Simulation summary

With r2SCAN meta-GGA, we obtain for N$_{4}$TiZr$_{3}$ [Pm-3m] (remark: the magnetic order is undecided) a maximum magnetic moment on an individual atom of 0.28 μB, a saturation magnetisation μ_0M_s of 0.00 T, an unsigned degree of spin polarisation at E$_{F}$ of 0.00 % and a ferromagnetic stabilization energy relative to the lowest competing magnetic order of -3 meV per magnetic atom.
With r2SCAN with independent particles and HSE06's gap, at long wavelengths, we obtain for Al$_{2}$Ga$_{4}$O$_{9}$ [C2/m] a static birefringence Δn (IPA) of 0.018 and a long-wavelength refractive index (IPA) of 1.80.
Calculations on Zr5O2 [C2/c] with phonons alone in r2SCAN, at 300 K yield a r2SCAN electron mean free path at 300 K of 4.9 nm.
With r2SCAN+rVV10, we obtain for a (001)-oriented Hg$_{5}$Pb surface [Pmmn] an electron work function of 4.3 eV.
With r2SCAN, with independent particles, we obtain for Sc3Co2ZnIn3 [P-62m] (gap: HSE06, wavelength: 248, period: 100, width: 30, height: 150) a film n at 248 nm of 1.58 and a film k at 248 nm of 2.46.
Calculations on a (102)-oriented Ge$_{2}$Rh$_{4}$Y surface [Pnma] with r2SCAN meta-GGA yield an electron work function of 3.7 eV.
With r2SCAN meta-GGA, we obtain for barium yttrium oxide [Pnma] a modulus of elasticity in shear of 64 GPa and an E-modulus of 163 GPa. Experimentally, it has a Young's modulus of 108 GPa (orthorhombic).
With phonons at Γ and the response to a field (r2SCAN), we obtain for Ba$_{4}$Bi$_{2}$O [I4mm] a low-frequency dielectric constant used as input to AMSET of 23.3 and an effective polar optical phonon energy of 18 meV.
Calculations on C$_{2}$Nb$_{3}$ [R-3m] (spin-orbit: if heavy) with r2SCAN meta-GGA yield a r2SCAN electron-phonon resistivity at 300 K in the lowest-resistivity direction, including any SOC correction of 13.93 micro-ohm cm, a r2SCAN electrical resistivity anisotropy ratio (max/min, including any SOC correction) of 1.38, a r2SCAN Ziman electron-phonon resistivity at 77 K, SOC-corrected where applicable of 1.47 micro-ohm cm, a relative increase in electron-phonon resistivity with temperature at 300 K in r²SCAN (spin-orbit correction included, if any) of 0.451 % per K, an electron transport relaxation time τ$_{tr}$ at 300 K (Drude model, r2SCAN, incl. any SOC correction) of 10.8 fs and a Drude plasma frequency from r2SCAN, SOC-corrected where applicable of 5.14 eV.
Calculations on GeS$_{4}$Zn$_{2}$ [I-42m] with HSE06 with spin-orbit coupling where it matters, at 300 K yield a hole density-of-states effective mass (HSE06) of 1.73 m_0 and a density of states effective mass for electrons m$_{de}$ with the HSE06 hybrid functional of 0.32 m_0.
Calculations on a (120)-oriented wurtzite-stannite CdGeLi$_{2}$S$_{4}$ surface with r2SCAN+rVV10 yield a γ$_{surf}$ of 0.4 J m-2.
With r2SCAN+rVV10, we obtain for As$_{4}$CdGeIn$_{2}$ [I-42m] an aa component of the lattice thermal conductivity tensor at 300 K (BTE with r2SCAN force constants) of 10.00 W m-1 K-1, a lattice thermal conductivity along the b axis at 300 K (BTE, r2SCAN) of 10.00 W m-1 K-1, a lattice thermal conductivity along [001] at 300 K obtained by solving the BTE with r2SCAN force constants of 9.22 W m-1 K-1, a r2SCAN BTE mean free path Λ$_{50}$ at 50% thermal conductivity accumulation at 300 K of 262.0 nm, a direction-averaged phonon thermal conductivity of the isotopically pure crystal at 300 K from the Boltzmann transport equation with r2SCAN of 9.82 W m-1 K-1 and a 4-phonon to total scattering rate ratio for heat-carrying modes (phonon BTE, r2SCAN, 300 K) of 15.6 %.